First-principles data

Th3MoN6 (Cmc21) by DFT-r2SCAN -> N 2p PDOS per atom integrated over occupied states 3.9, occupied N 2p band center relative to the valence band maximum -2.06 eV